Task: estimate the DFT (r2SCAN) result for MgRh<sub>4</sub>Zn<sub>2</sub>Al (P4/mmm).
Answer: average QTAIM charge of Mg 1.60 e, average QTAIM charge of Rh -1.09 e, average QTAIM charge of Zn 0.39 e and average QTAIM charge of Al 2.00 e

Q: What does r²SCAN+U give for NiNb<sub>3</sub>(PO<sub>4</sub>)<sub>6</sub> (P1)?
A: The average QTAIM charge of Ni is 1.67 e, the average QTAIM charge of Nb is 3.03 e, the average QTAIM charge of P is 3.91 e and the average QTAIM charge of O is -1.43 e.

Q: What does DFT (r2SCAN) give for Y2ScPdGa3Ge2 (Amm2)?
A: The average QTAIM charge of Y is 1.60 e, the average QTAIM charge of Sc is 1.52 e, the average QTAIM charge of Pd is -1.22 e, the average QTAIM charge of Ga is -0.18 e and the average QTAIM charge of Ge is -1.49 e.

Q: What does DFT (r2SCAN) give for Y<sub>6</sub>NiSe<sub>3</sub>S<sub>2</sub> (C2/m)?
A: The average QTAIM charge of Y is 1.71 e, the average QTAIM charge of Ni is -2.48 e, the average QTAIM charge of Se is -1.52 e and the average QTAIM charge of S is -1.62 e.

Q: What does DFT (r2SCAN) give for NbWPd (P4/nmm)?
A: The average QTAIM charge of Nb is 1.09 e, the average QTAIM charge of W is -0.33 e and the average QTAIM charge of Pd is -0.76 e.

Q: What does r²SCAN+rVV10 give for Cs<sub>6</sub>TaP<sub>4</sub> (P6<sub>3</sub>mc)?
A: The average QTAIM charge of Cs is 0.71 e, the average QTAIM charge of Ta is 1.56 e and the average QTAIM charge of P is -1.46 e.

Q: What does DFT (r2SCAN) give for Ti<sub>2</sub>FeCoRh<sub>2</sub>Al<sub>2</sub> (P-4m2)?
A: The average QTAIM charge of Ti is 1.46 e, the average QTAIM charge of Fe is -0.96 e, the average QTAIM charge of Co is -0.95 e, the average QTAIM charge of Rh is -2.29 e and the average QTAIM charge of Al is 1.79 e.

Task: estimate the DFT (r2SCAN) result for SrVH2O (I4/mcm).
Answer: average QTAIM charge of Sr 1.51 e, average QTAIM charge of V 1.30 e, average QTAIM charge of O -1.46 e and average QTAIM charge of H -0.68 e

Q: What does DFT (r2SCAN) give for Sr<sub>7</sub>Os<sub>4</sub>O<sub>19</sub> (C2/m)?
A: The average QTAIM charge of Sr is 1.65 e, the average QTAIM charge of Os is 2.52 e and the average QTAIM charge of O is -1.14 e.

Task: estimate the r²SCAN+rVV10 result for VMo3Se8 (P-6m2).
Answer: average QTAIM charge of V 1.36 e, average QTAIM charge of Mo 1.06 e and average QTAIM charge of Se -0.57 e

Task: estimate the DFT (r2SCAN) result for Y<sub>6</sub>Ni<sub>2</sub>Ga (Immm).
Answer: average QTAIM charge of Y 1.08 e, average QTAIM charge of Ni -2.06 e and average QTAIM charge of Ga -2.37 e

Task: estimate the DFT (r2SCAN) result for Fe<sub>4</sub>NiRh (C2/m).
Answer: average QTAIM charge of Fe 0.27 e, average QTAIM charge of Ni -0.32 e and average QTAIM charge of Rh -0.75 e